Simulation summary

Q: What does r2SCAN+rVV10 give for a slab model of the orthorhombic Pca21 HfO2 (110) surface (free-standing, 8 cation layers) (top and bottom surfaces each losing 2 O per 36 Å² cell and gaining 2 F per O lost, polar direction c) (remark: not checked against measurements)?
A: The bulk-referenced out-of-plane strain between cation planes 1 and 2 (labeled from the surface, two-face average) is 3.6 %, the bulk-referenced out-of-plane strain between cation planes 2 and 3 (labeled from the surface, two-face average) is -1.4 %, the bulk-referenced out-of-plane strain between cation planes 3 and 4 (labeled from the surface, two-face average) is 2.2 % and the bulk-referenced out-of-plane strain between cation planes 4 and 5 (labeled from the surface, two-face average) is -0.9 %.

Task: estimate the r2SCAN+rVV10 result for a free-standing ZrO2 slab (parent phase: tetragonal P42/nmc, orientation: (100), cation layers: 8) (indexing cell 3.6 × 3.6 × 5.2 Å, biaxial strain: +1.5%, adsorbates: none) (remark: this method missed its lab check; it may have no barrier to the lower form; only metastable).
Answer: bulk-referenced out-of-plane strain between cation planes 1 and 2 (labeled from the surface, two-face average) -17.9 %, bulk-referenced out-of-plane strain between cation planes 2 and 3 (labeled from the surface, two-face average) 11.6 %, bulk-referenced out-of-plane strain between cation planes 3 and 4 (labeled from the surface, two-face average) -5.9 % and bulk-referenced out-of-plane strain between cation planes 4 and 5 (labeled from the surface, two-face average) 6.5 %

Q: What does r2SCAN+rVV10 give for a free-standing (-101) film of 8 cation layers cut from monoclinic (P21/c) Hf0.5Zr0.5O2 (Hf and Zr in alternate planes, with 1 HCl taken up on each face per 35 Å² cell) (remark: not checked against measurements)?
A: The bulk-referenced out-of-plane strain between cation planes 1 and 2 (labeled from the surface, two-face average) is -5.4 %, the bulk-referenced out-of-plane strain between cation planes 2 and 3 (labeled from the surface, two-face average) is 3.5 %, the bulk-referenced out-of-plane strain between cation planes 3 and 4 (labeled from the surface, two-face average) is 0.4 % and the bulk-referenced out-of-plane strain between cation planes 4 and 5 (labeled from the surface, two-face average) is 0.0 %.

Q: What does r2SCAN+rVV10 give for an isolated TiO2(110) slab of 4 cation planes built from the α-PbO2-like Pbcn phase (Miller indices referred to a 4.5 × 5.5 × 4.9 Å cell, clean surface) (remark: this method missed its lab check)?
A: The bulk-referenced out-of-plane strain between cation planes 1 and 2 (labeled from the surface, two-face average) is -0.8 % and the bulk-referenced out-of-plane strain between cation planes 2 and 3 (labeled from the surface, two-face average) is -1.2 %.